{"formula": "potassium peroxide (KO)", "sg": "Cmce", "case": "(110) surface plane, slab thickness = 9.6 Å", "xc": "DFT (LDA)", "electron affinity [eV]": 1.15}
{"formula": "GeIKO6(11-20) surface", "sg": "P312", "case": "slab thickness = 10.1 Å", "xc": "DFT-HSE06", "electron affinity [eV]": 4.80}
{"formula": "PdPt3Se8", "sg": "R-3m", "case": "two-dimensional structure, 1-layer-thick film", "xc": "HSE06+D3(BJ)", "electron affinity [eV]": 4.67}
{"formula": "potassium azide (KN3)", "sg": "R-3m", "case": "(11-20) surface plane, slab thickness = 10.3 Å", "xc": "DFT-r2SCAN", "electron affinity [eV]": 0.55}
{"formula": "Cl2PRh", "sg": "P3m1", "case": "two-dimensional structure, 2-layer stack", "xc": "HLE17", "remark": "doubtful", "electron affinity [eV]": 7.82}
{"formula": "GeO8TiZr2(100) surface", "sg": "Imm2", "case": "slab thickness = 9.9 Å", "xc": "DFT-r2SCAN", "electron affinity [eV]": 5.03}
{"formula": "AsBiK6(11-20) surface", "sg": "P-6m2", "case": "slab thickness = 14.9 Å", "xc": "HISS", "electron affinity [eV]": 2.41}
{"formula": "BaBr2H4O2(001) surface", "sg": "C2/c", "case": "slab thickness = 3.8 Å", "xc": "DFT-HSE06", "electron affinity [eV]": 1.73}
{"formula": "RbKNaSb", "sg": "F-43m", "case": "(110) surface, 8.6 Å film", "xc": "TASK", "electron affinity [eV]": 0.41}
{"formula": "TeO2", "sg": "Fdd2", "case": "(010) surface, 13.2 Å film", "xc": "DFT-r2SCAN", "electron affinity [eV]": 2.58}
{"formula": "HKNaP(11-20) surface", "sg": "P3m1", "case": "slab thickness = 9.9 Å", "xc": "DFT-PBEsol", "electron affinity [eV]": 2.30}
{"formula": "MgSSe2Zn2(100) surface", "sg": "I-4m2", "case": "slab thickness = 9.9 Å", "xc": "DFT-PBEsol", "electron affinity [eV]": 3.77}
{"formula": "Br2ClInSr(010) surface", "sg": "P21/m", "case": "slab thickness = 11.8 Å", "xc": "TASK", "electron affinity [eV]": 0.96}
{"formula": "Bi2MgO6(001) surface", "sg": "P42/mnm", "case": "slab thickness = 19.6 Å", "xc": "DFT (LDA)", "electron affinity [eV]": 6.76}
{"formula": "Cs4HgP2(11-20) surface", "sg": "R-3m", "case": "slab thickness = 15.3 Å", "xc": "DFT-r2SCAN", "electron affinity [eV]": 1.52}
{"formula": "sigma-nickel(II) pyrophosphate(010) surface", "case": "slab thickness = 4.9 Å", "xc": "DFT-PBEsol", "remark": "not the ground state", "electron affinity [eV]": 6.06}
{"formula": "SnAt2", "case": "sheet", "xc": "HISS", "electron affinity [eV]": 3.90}
{"formula": "Cl2FRb(010) surface", "sg": "Cm", "case": "slab thickness = 4.6 Å", "xc": "DFT-PBEsol", "electron affinity [eV]": 3.54}
{"formula": "PTO (PbTiO3)", "sg": "C2/m", "case": "(010) surface plane, slab thickness = 5.7 Å", "xc": "r2SCAN+rVV10", "electron affinity [eV]": 2.79}
{"formula": "BaPb4Se5(010) surface", "sg": "Immm", "case": "slab thickness = 9.3 Å", "xc": "DFT-r2SCAN", "electron affinity [eV]": 3.16}
{"formula": "ordered In0.5Al0.5P0.5Sb0.5(11-20) surface", "sg": "P3m1", "case": "slab thickness = 10.6 Å", "xc": "HISS", "electron affinity [eV]": 3.74}
{"formula": "BrINbSe2", "sg": "P-1", "case": "two-dimensional structure, 2-layer stack", "xc": "HSE06+D3(BJ)", "electron affinity [eV]": 3.83}
{"formula": "Cs2I6Th(111) surface", "sg": "Fm-3m", "case": "slab thickness = 13.7 Å", "xc": "MVS", "electron affinity [eV]": 2.59}
{"formula": "MgZn2N2", "sg": "P-3m1", "case": "(10-11) surface, 7.7 Å film", "xc": "PBEsol+D3", "electron affinity [eV]": 3.30}
{"formula": "AsB2P(110) surface", "sg": "I-42d", "case": "slab thickness = 11.5 Å", "xc": "DFT-HSE06", "electron affinity [eV]": 4.91}
{"formula": "ordered Sn0.5Ge0.5S0.5Te0.5", "sg": "Pm", "case": "two-dimensional structure, 2-layer stack", "xc": "r2SCAN+rVV10", "remark": "doubtful", "electron affinity [eV]": 4.76}
{"formula": "corundum-type gallium(III) oxide(0001) surface", "case": "slab thickness = 4.5 Å", "xc": "DFT-PBEsol", "electron affinity [eV]": 3.81, "measured": "Ga2O3 (C2/m): electron affinity = 4 eV (approximate)"}
{"formula": "HfGeN2O", "sg": "Cc", "case": "(010) surface, 9.3 Å film", "xc": "DFT-r2SCAN", "remark": "doubtful: the cells may differ in a second way, such as a distortion that only some of them made, so their differences needn't come from the stated change", "electron affinity [eV]": 2.50}
{"formula": "ceria (cerium dioxide)", "case": "(111) surface plane, slab thickness = 9.3 Å", "xc": "DFT-HSE06", "electron affinity [eV]": 3.64, "measured": "CeO2 (Fm-3m): electron affinity = 4 eV (from conduction band minimum versus vacuum)"}
{"formula": "half-Heusler AsIrTi(110) surface", "sg": "F-43m", "case": "slab thickness = 8.3 Å", "xc": "DFT-HSE06", "electron affinity [eV]": 3.97}
{"formula": "N2OZr2(010) surface", "sg": "C2/m", "case": "slab thickness = 8.5 Å", "xc": "r2SCAN+D3(BJ)-ATM", "electron affinity [eV]": 2.99}
{"formula": "BaP2SrZn(110) surface", "sg": "Cmc21", "case": "slab thickness = 8.2 Å", "xc": "DFT-PBEsol", "electron affinity [eV]": 1.66}